At the r2SCAN on HSE06 geometries level, a Si(Zr)-Ga(Zr) pair in monoclinic ZrO2 (charge 0, spin 1/2, about C1 symmetry, nucleus: O with 4 Zr at 2.15 to 2.36 Å, 2.51 Å from the atom with the most spin) (remark: a lower, rearranged state exists; in a test radical the isotropic part was over 25% off the all-electron value) shows an isotropic hyperfine interaction with the oxygen-17 nucleus of -15.1 MHz and a ¹⁷O anisotropic HFCC A_aniso (A∥ = A_iso + 2A_aniso) of -7.49 MHz. At the LAK on r2SCAN geometries level, a Ga atom (neighbours O at 1.88, 1.88, 2.04 and 2.05 Å; H at 1.55 Å; nearest metal Ga at 2.89 Å; 1.55 Å from the defect) at an O vacancy holding one H (charge -1; as H on metal; the missing O was bonded to 3 Ga; nearest metals Ga at 1.5 Å, Ga at 1.8 Å, Ga at 2.2 Å, Ga at 3.3 Å and Ga at 3.4 Å) in Ga2O3 with an amorphous structure (remark: such values missed their lab check; a learned potential made the glass; metals trap two of the electrons) shows a ⁷¹Ga quadrupole coupling C_Q (eQV_zz/h) of -22.9 MHz and an asymmetry ηQ of the quadrupole coupling tensor of 0.71. According to HSE06-D3(BJ)//r2SCAN+rVV10, the etch step (*O)SiF3 + CF3(g) → *OCF3 + SiF3(g) (CF3• breaking the last Si-O back bond, from the O side; once the site has reacted with 1 HF) on a-SiO2 with 4.1 F/nm² (site with one Si atom initially bonded to three F (1.56, 1.56, 1.57 Å) and one O (1.60 Å), 1.45 nm² surface cell) (remark: this method missed its lab check on barriers; one patch of a glass that a learned potential made; one site of one small amorphous model; semilocal DFT tends to lower or remove radicals' barriers; the surface is metastable, as it has a lower form) has an activation barrier relative to the adsorbed state of 2.47 eV, a relative energy of the transition state, with the separated reactants as zero of 2.37 eV and a reverse barrier from the adsorbed products of 0.73 eV. At the r²SCAN level, an O(N)-C(B) pair in cubic BN in F-43m, no. 216 (charge +1, C3v symmetry, atom: the defect's O, with 3 B as neighbours) shows an Einstein frequency along the stiffest axis (all other atoms fixed) of 704 1/cm, a second-highest vibrational wavenumber from the single-atom partial Hessian (all other atoms frozen) of 698 1/cm and a lowest vibrational wavenumber from the single-atom partial Hessian (all other atoms frozen) of 629 1/cm. At the GGA-PBEsol level, tetragonal (P42/nmc) ZrO2 with Ca on 3.12% of the cation sites and W on 3.12% of the cation sites (stress-free, one quasi-random Zr30CaWO64 cell) (remark: not checked against measurements) shows a calculated VBM–CBM gap (counting any defect levels) of 2.90 eV. According to rev-vdW-DF2, the band of the Si-O stretch of O bonded to Ga and Si (mixed with the Ga-O stretch of O bonded to Ga and Si; 2 modes per cell) at the reacting site after the step O-H* + O-SiMe2(NMe2)* → (O)2SiMe2* + HNMe2 (earlier: SiMe2(NMe2)2 binds at O-H and loses NMe2 as HNMe2) on amorphous InGaZnO4 with 6.9 OH per nm² (1.2 nm² cell) (remark: one small patch, and a learned potential made the glass; the product may have lower forms) has a bond length averaged over the stretching bonds of 1.654 Å. According to r2SCAN+rVV10 on rescaled r2SCAN geometries, S bound to the C vacancy in cubic TiC in Fm-3m, no. 225 (remark: not checked against measurements; the lowest interstitial has a host atom off its site, which may take a high barrier to reach; in the undisturbed crystal it would dissolve less, bind to vacancies much more strongly and perhaps move faster) has a log₁₀ cv for 50% S trapping at 100 °C (cv in vacancies per host atom) of -57.4, a log₁₀ cv for 50% S trapping at 400 °C (cv in vacancies per host atom) of -31.3 and a log₁₀ cv for 50% S trapping at 800 °C (cv in vacancies per host atom) of -19.1. At the r²SCAN level, an O atom (bonded to 4 In; 2.83 Å from the defect) at an O vacancy (charge 0; the missing O was bonded to 2 In and 2 Ga; nearest metals Ga at 1.6 Å, Ga at 1.7 Å, In at 2.6 Å, In at 2.8 Å and Ga at 3.4 Å) in amorphous In-Ga-O with In:Ga = 2:1 (remark: such values missed their lab check; a learned potential made the glass; includes a lasting rearrangement of the glass) shows a ¹⁷O quadrupole coupling C_Q (eQV_zz/h) of 3.40 MHz and an asymmetry ηQ of the quadrupole coupling tensor of 0.30. At the HSE06 on r2SCAN geometries level, Mo_i in amorphous GeO2 (charge state q = 0, arithmetic mean over cells) (remark: not checked against measurements; a learned potential made the glass; a saddle is unconfirmed; a lower path may be missing) shows an activation barrier for moving 10 Å from the ground-state site of 4.35 eV. According to LAK on r2SCAN geometries, a hydroxyl's O at an O vacancy holding two H (charge +2) in amorphous Ga-Zn-O with Ga:Zn = 1:5 (remark: such values missed their lab check; a learned potential made the glass; some sites include a lasting rearrangement of the glass) has an average magnitude of C_Q = e²qQ/h for ¹⁷O across 7 sites of 6.43 MHz, a ¹⁷O NMR quadrupolar coupling magnitude abs(C_Q), lowest of 7 sites of 5.25 MHz, a max abs(C_Q) of ¹⁷O over 7 sites of 7.31 MHz and a 1σ width of the distribution of oxygen-17 quadrupolar coupling (C_Q) magnitudes over 7 sites of 0.70 MHz. According to r2SCAN+rVV10, a single Cl adatom on bare GaN(10-10) (remark: not checked against measurements) has a ΔE_ads from the free atom (negative = exothermic) of -2.937 eV. According to HSE, an O vacancy near the amorphous SiO2/β-Ga2O3(-201) interface (1.0 Å into the β-Ga2O3 from interface 1, at a site bonded to 3 Ga + 1 Si) (remark: one site in one model; not converged with the cell's size; this method missed its lab check) has an effective correlation energy U for defect charge q = +1 of -0.51 eV. According to LDA, polar orthorhombic (Pca21) Hf0.5Zr0.5O2 with Mg on 6.25% of the cation sites and Nb on 12.5% of the cation sites (stress-free, Hf13Zr13Nb4Mg2O64 SQS supercell, one configuration) has a direction-averaged clamped-strain static permittivity of 24.4, a static dielectric tensor component ε11 at fixed strain, with 1 along the long axis a of 21.6, an ε22^S (static) of 26.7 and a static dielectric constant along the polar c axis at fixed strain of 24.9. According to HSE06-D3(BJ)//r2SCAN+rVV10, the reaction Hf(OiPr)* + Cl* + iPrOH(g) → Hf(OiPr)2* + HCl(g) at a top Hf atom (originally bonded to 4 O and 3 Cl) on Cl-terminated m-HfO2(-111) (9.2 Cl nm⁻²) (cell area 1.31 nm²) (remark: not checked against measurements; a state may be metastable; includes the strain of a crowded layer; may include a rearrangement of the surface) has a reaction energy of the ligand's uptake of -0.05 eV. According to RPBE//rev-vdW-DF2, the reaction of gaseous Mo(C6H6)2 with 2 SiH3N(CH3)2(g) to give solid MoSi2, 2 C6H6(g), 2 CH3NCH2(g) and 4 H2(g) (remark: this method missed its lab check, putting depositions too far uphill) has a reaction energy without zero-point or thermal corrections of -0.85 eV, a reaction free energy ΔG(T = 200 °C, pi = 1 bar for each gas) of -4.31 eV, a reaction free energy ΔG(T = 300 °C, pi = 1 bar for each gas) of -4.93 eV and a reaction free energy ΔG(T = 400 °C, pi = 1 bar for each gas) of -5.56 eV. At the PBEsol ΔSCF on r2SCAN+rVV10 geometries level, an O atom (bonded to H and C, and to 2 Ta of the surface) of intact adsorbed iPrOH on adsorbate-free Ta(110) (surface coverage 0.81 nm⁻²) (remark: not checked against measurements; at best metastable, as a reacted form is lower) shows a core-level O 1s binding-energy shift (relative to O bonded to H and C in gaseous iPrOH, after adding the adsorbate-free surface's work function) of 0.03 eV. According to r2SCAN+rVV10, the band of the antisymmetric C-H stretch of CH3 bonded to N (the 2nd highest in wavenumber of 3 such; one mode per cell) at the reacting site after the step SiMe3(NMe2) → SiMe3* + NMe2* on bare (0001) surface of β-Si3N4 (simulation cell of 1.5 nm²) (remark: the product may have lower forms) has a bond length averaged over the stretching bonds of 1.092 Å and a Cartesian force constant of the bonded pair projected onto the bond axis of 29.6 eV/Å². At the r²SCAN level, an Y(Sn)-Y(Sn) pair in α-SnO (charge +2, atom: Y with 5 O at 2.19 to 2.29 Å, part of the defect) shows a QTAIM atomic charge of Y in the ground state of 2.18 e. At the r2SCAN with semicore states level, an In atom (bonded to 6 O at 2.11 to 2.55 Å) in amorphous 1:4:1 indium-gallium-zinc oxide (no defects, quench #5) (remark: such values missed their lab check, which had only other elements; a learned potential made the glass) shows a ¹¹⁵In nuclear quadrupole coupling constant (C_Q) of 187 MHz. At the rev-vdW-DF2 level, monolayer H-MoTe2 on a polar α-In2Se3-type Ga2Te3 monolayer (2×2 on √3×√3 cells, rotated by 30°, the polar layer strained to fit, the polar layer's dipole towards H-MoTe2, which lies on its fourfold side) (remark: not checked against measurements; rough, as the gap is nearly or fully closed) shows a calculated VBM–CBM gap of 0.05 eV. According to r2SCAN + T-matrix and Boltzmann transport, V on Zn's site in wurtzite ZnO in P63mc (charge +1, 2 unpaired electrons, no free-carrier scattering, 1e20 defects/cm³) (remark: this method missed its lab check on dopants that give free carriers; the defect's scattering is probably a little low; leaves out scattering by the defect's spin or reorientation) has a κL (⊥ c, 300 K) of 42.8 W/mK and a lattice thermal conductivity along the c axis at 300 K of 45.5 W/mK. According to rev-vdW-DF2, the band of the skeletal bend at CH bonded to two C and Ru (mixed with the antisymmetric Ru-C stretch of CH bonded to two C and Ru; skeletal bend at C bonded to two C, Ir and Ru; the lower in wavenumber of 2 such; 4 modes per cell) at the reacting site after the step RuCp2 → C10H9Ru* + H* (RuCp2 dissociates at a C-H bond of a ring) on Ir(111) with 0.25 ML of O in fcc hollows, (2×2) (simulation cell of 1.0 nm²) (remark: not checked against measurements; the product may have lower forms) has an infrared band strength per cell for out-of-plane polarisation of 2.3 km/mol. At the r2SCAN ΔSCF on HSE06 geometries level, an In atom (bonded to 5 O at 2.00 to 2.23 Å; 2.8 Å from the defect's centre; 1.6 Å into the amorphous InGa3Zn2O8 from the interface) at an O vacancy with added 2 H (charge +4; 0.4 Å into the amorphous Al2O3 from the interface) in a stack of amorphous Al2O3 on amorphous InGa3Zn2O8 (remark: atoms' shifts narrowly missed their lab check; one small model of the interface; includes a wider rearrangement of the stack; an unsure alignment; the passivant doesn't stay bonded at the defect) shows an In 3d CLS vs. the same atom with the defect absent of 1.19 eV. At the r2SCAN on r2SCAN+rVV10 geometries level, the reaction Si-C + CH3OH → Si-OCH3 + H-C of one molecule with one Si-C bond in Si42C10O64 model of amorphous silicon oxycarbide containing 9 at.% carbon and no hydrogen (mean from a sample of 3 typical bonds) (remark: barely checked against measurements; the glass is a bond-switching model; probably about 0.2 eV too low, to judge by coupled cluster on molecules; at some sites it includes the molecule's move from another atom, where it may react more easily) shows an activation barrier ΔE‡ referenced to the molecule's most stable precursor state at the bond of 3.49 eV.